Compound; Symmetry; System; expt.; Theory; Remark; Result
ordered AlP0.75Sb0.25; R3m; Zn incorporated on the Al sublattice (site 4 of 4), site fraction 1/16; -; DFT (r2SCAN); doubtful; substitution energy E_sub 0.70 eV
ordered Cd0.5Hg0.5BeS2; P3m1; (11-20) surface, 9.3-Å-thick slab; -; PBE+D3(BJ); -; EA 3.62 eV
Pb3STe2; I4/mmm; -; -; DFT (PBE); doubtful: the gap is so narrow that the bands may be inverted; directional harmonic mean hole mass ⟨1/mh*⟩⁻¹ 0.126 m_0
TiPdGe; P-62m; Sn incorporated on the Ge sublattice (next to 6 Pd and 3 Ti), site fraction 1/9; -; MS2; doubtful: it includes the strain energy of another functional's geometry; substitution energy E_sub 0.77 eV
IrGa3; P42/mnm; (100) surface, 16.2-Å-thick slab; -; RPBE; -; E_vac − EF 4.36 eV
Mo4S3Se3Te2; Pm; neutral Te vacancy (site 2 of 2), 24-atom cell; -; hybrid DFT (HSE06); -; "calculated maximum gap around the Fermi energy 0.474 eV; calculated HOMO-LUMO energy gap ΔEHL 0.474 eV"
copper indium sulfide (CuInS2); P63/mmc; -; CuInS2 (chalcopyrite, I-42d): band gap 1.53 eV; hybrid DFT (HSE06); -; "calculated maximum gap around the Fermi energy 1.950 eV; calculated HOMO-LUMO energy gap ΔEHL 1.950 eV"
Hf2ZrS2Se4; P3m1; Sb substituting for Se (site 3 of 4), 1 in 16; -; PBE+D3(BJ); -; calculated HOMO-LUMO energy gap ΔEHL 0.000 eV
ordered AlAs0.5Sb0.5; R3m; neutral vacant Sb site, 28-site supercell; -; DFT-LDA; doubtful; "total spin moment ms of the cell 0.001 Bohr magnetons; largest atomic spin magnetic moment 0.000 Bohr magnetons"
tungsten disilicide (WSi2); -; slab cut parallel to the (001) plane, ca. 8 Å thick, outermost silicon exchanged for arsenic; -; DFT (PBE); -; near-Fermi-level density of states (DOS, window half-width ≈ 0.2 eV) 0.733 states/eV per atom
Sb2SeTe2; Pm; sheet, 1 layer; -; DFT-LDA; doubtful: it includes the strain energy of another functional's geometry; enthalpy of formation -0.11 eV atom⁻¹
palladium (Pd); -; (001) surface, 15.5-Å-thick slab; Pd (fcc, Fm-3m): work function 5.12 eV; DFT (PBEsol); -; E_vac − EF 5.22 eV
YLuO3; P3m1; -; -; HSE06@PBE; -; calculated minimum direct band gap 6.274 eV
LaCu2Ge2; I4/mmm; (100) surface, 6.3-Å-thick slab; -; DFT (PBE); -; E_vac − EF 3.73 eV
ScInSi2O7; C2; neutral vacant Si site, 33-site supercell; -; DFT (PBEsol); -; "calculated maximum gap around the Fermi energy 2.753 eV; calculated HOMO-LUMO energy gap ΔEHL 0.000 eV"
Bi3Sb3Se4Te5; -; nanosheet; -; LAK; doubtful; EA 4.02 eV
ordered Sn0.125Si0.875C; Cm; -; -; DFT (PBEsol); -; enthalpy of formation -0.09 eV atom⁻¹
L12 MnPt3; Pm-3m; (111) surface, 4.4-Å-thick slab; -; DFT-LDA; -; total magnetic moment per atom 1.09 μB per atom
chalcopyrite ZnGeP2; I-42d; neutral P vacancy, 32-atom cell, from the pure elements; -; DFT-LDA; doubtful: it includes the strain energy of another functional's geometry; E_f 2.28 eV
beta-beryllia; -; (110) surface, 8.2-Å-thick slab; BeO (P63mc): electron affinity 1.5 eV; DFT (r2SCAN); doubtful: the cell's symmetry or starting geometry may have kept it from a lower structure; EA 2.87 eV
manganese metagermanate (MnGeO3); R3c; neutral vacant Mn site, 40-site supercell; -; DFT (PBE); -; "total spin moment ms of the cell 2.926 Bohr magnetons; largest atomic spin magnetic moment 3.937 Bohr magnetons"
chalcopyrite silver aluminium sulfide; -; (110) surface, 8.0-Å-thick slab; -; PBEsol+D3(BJ); doubtful: it includes the strain energy of another functional's geometry; specific surface energy 0.79 J/m²
KS; P-62m; -; -; DFT (PBE); -; calculated bandgap energy 1.48 eV
MgZnO2; P4/mmm; -; Mg0.5Zn0.5O (alloy): band gap 4.5 eV (film, metastable solid solution); HSE06@PBE; -; calculated bandgap energy 3.49 eV